Calculated properties

compound & space group & case & theory & remark & result \\
\hline
Hg3As2I2 & C2/m & - & r2SCAN+D3(BJ) & - & smallest first-neighbour distance of mercury 2.522 Å; maximum distance from Hg to its first-shell neighbors 3.145 Å \\
TaAg & No. 12 & - & PBEsol & - & near-Fermi-level density of states (DOS, window half-width ≈ 0.4 eV) 0.889 states/eV per atom; frequency of the highest optical mode at Γ in the computed cell 184.7 cm⁻¹ \\
CaAg$_{4}$P$_{2}$ & No. 65 & +0.8% biaxial strain in the (001) plane & PET-MAD-S 1.6 (machine-learned potential) & without LO-TO splitting & highest-frequency Γ mode without LO–TO splitting 348 cm⁻¹ \\
Ga5Sb3N6As2 & P3m1 & on the lattice of Ga5Al3N6As2 & PBEsol & - & near-Fermi-level density of states (DOS, window half-width ≈ 0.4 eV) 0.182 states/eV per atom \\
WAlS$_{4}$ & No. 12 & - & PBEsol & without LO-TO splitting & highest-frequency Γ mode without LO–TO splitting 437 cm⁻¹ \\
Li$_{2}$SrI$_{4}$ & No. 12 & - & r²SCAN & - & lowest zone-center optical phonon frequency (negative if imaginary) 30.99 cm⁻¹ \\
In$_{4}$NSbPAs & No. 8 & - & r²SCAN & - & average volume per atom 25.3 Å³ per atom \\
monoclinic InTaO$_{4}$ & - & +1% uniaxial strain along [010], other dimensions held & HISS & - & computed E$_{gap}$ 6.16 eV \\
BaSiF$_{6}$ & No. 225 & - & r2SCAN+D4 & - & ε$_{s}$ 4.4 \\
ZrNb$_{2}$WP$_{4}$ & No. 25 & - & r²SCAN & - & average volume per atom 16.2 Å³ per atom \\
Zr3Sc3Ru2Pd4 & I4/mmm & - & SevenNet-l3i5 (machine-learned potential) & - & lowest zone-center optical phonon frequency (negative if imaginary) 19.41 cm⁻¹ \\
CoNi$_{5}$Al$_{2}$ & No. 139 & - & optB88-vdW & doubtful: it includes the strain energy of another functional's geometry & mixing energy relative to Ni$_{3}$Al and Co$_{3}$Al in the Pm$\bar{3}$m structure 13.70 meV atom⁻¹ \\
Ti$_{4}$NbCo & No. 123 & - & PBEsol & - & isotropic aggregate V$_{S}$ 2.469 km/s; Debye temperature from elastic constants 333.7 K \\
BaLaCu$_{2}$Sb$_{2}$ & No. 164 & - & r²SCAN & doubtful: two programs disagree under PBEsol & ω$_{p}$ ∥ c 0.224 eV \\
GaAl2P3 & C2221 & - & r²SCAN & - & average volume per atom 20.5 Å³ per atom \\
Mo2CP & P63/mmc & - & LAK & - & near-Fermi-level density of states (DOS, window half-width ≈ 0.2 eV) 0.722 states/eV per atom \\
Ba2ZrTiS6 & Fm-3m & - & BLYP & - & average volume per atom 25.2 Å³ per atom \\
Ba$_{2}$Al$_{2}$Se$_{5}$ & No. 164 & - & SCAN & doubtful: it includes the strain energy of another functional's geometry & formation energy -1.44 eV/atom \\
ScZn$_{2}$ & No. 191 & -2% biaxial strain in the (0001) plane & LDA & without LO-TO splitting & highest-frequency Γ mode without LO–TO splitting 278 cm⁻¹ \\
Hf2ZrNbN4 & P4mm & - & PBEsol & - & lowest zone-center optical phonon frequency (negative if imaginary) 112.0 cm⁻¹ \\
AlIn$_{3}$P$_{2}$AsSb & No. 1 & - & PET-OMat-S (machine-learned potential) & - & formation energy -0.25 eV/atom \\
BaCaGe$_{2}$O$_{6}$ & No. 225 & - & r²SCAN & doubtful & m$_{h}$* (harmonic average over directions) 0.967 m₀ \\
Ni$_{5}$AgSn$_{2}$ & No. 38 & - & PBEsol & without LO-TO splitting & highest-frequency Γ mode without LO–TO splitting 252 cm⁻¹ \\
Mg$_{2}$Y & No. 191 & - & MACE-MPA-0 (machine-learned potential) & - & C$_{44}$ 22.91 GPa; isotropic Poisson ratio (VRH) 0.212; polycrystalline longitudinal sound velocity 4.943 km/s; isotropic aggregate V$_{S}$ 2.989 km/s; Debye temperature from elastic constants 329.5 K \\
MoCu$_{6}$Zn & No. 123 & - & MACE-MPA-0 (machine-learned potential) & - & Voigt–Reuss–Hill shear modulus 43.08 GPa; polycrystalline Young's modulus (Hill) 117.2 GPa; C$_{11}$ 175.7 GPa; C$_{12}$ 110.6 GPa; C$_{13}$ 131.4 GPa; C$_{33}$ 154.7 GPa \\
VPt3 & Pm-3m & +3% uniaxial strain along [001], other dimensions held & HSE06 & - & computed E$_{gap}$ 0.00 eV \\
Ti3Se4Te2 & P3m1 & - & HSE06+D3(BJ) & - & near-Fermi-level density of states (DOS, window half-width ≈ 0.2 eV) 0.234 states/eV per atom \\
AlBiO$_{4}$ & No. 65 & - & mBJ & - & computed min. direct gap 1.012 eV \\
Ti$_{3}$In & No. 139 & +1% uniaxial strain along [001] & PBEsol & - & average volume per atom 17.5 Å³ per atom \\
Ta$_{8}$Al & No. 139 & +0.5% biaxial strain in the (001) plane & LDA & - & computed E$_{gap}$ 0.00 eV \\
VW2Mo5 & I4/mmm & - & LAK & - & near-Fermi-level density of states (DOS, window half-width ≈ 0.2 eV) 0.441 states/eV per atom \\
Si$_{4}$GeSn$_{3}$ & No. 25 & at 1 GPa & PBEsol & - & lowest zone-center optical phonon frequency (negative if imaginary) 57.42 cm⁻¹ \\